| compound | case | functional | result |
|---|---|---|---|
| first TS in the aqueous-phase, NH3-promoted hydrolysis of the Si-N bond of silicon nitride modeled as the cluster SiH(OH)2-NHSiH3 | 3 further explicit waters, etchant at 1 mol/L, associative path; at this point: Si-O forms and H transfer | B3LYP-D4/C-PCM | r(Si–N_leaving) 1.758 Å; magnitude of the imaginary wavenumber 806 1/cm; Si-O distance (forming bond) 1.907 Å; entering group–reaction centre–leaving group angle 87 deg |
| the second intermediate in the aqueous cleavage of the Si-N bond of Si(CH3)(NH2)2-NHSiH3 (a cluster model of SiCN) by HF with HCl | 3 further explicit waters, etchant at 1 mol/L, its parts already together, associative path; at this point: adduct | B3LYP-D4/C-PCM | r(Si–N_leaving) 1.781 Å; interatomic distance between Si and F in the new bond 1.733 Å; angle between the newly formed bond and the leaving-group bond 90 deg |
| the second intermediate in the aqueous cleavage of the Si-N bond of Si(OSiH3)(NH2)2-NHSiH3 (a cluster model of silicon oxynitride) by OH⁻ with N(CH3)4⁺ | 3 further explicit waters, etchant at 1 mol/L, its parts already together, associative path; at this point: adduct | B3LYP-D4/C-PCM | r(Si–N_leaving) 2.065 Å |
| SiH3N(CH3)2 + Si2Cl6 → SiH3SiCl3 + SiCl3N(CH3)2 silylation transition state in the gas phase | singlet PES | ωB97X-D3(BJ) | Si-N distance (forming bond) 1.82 Å; Mayer bond order of the incipient Si···N bond 0.89 |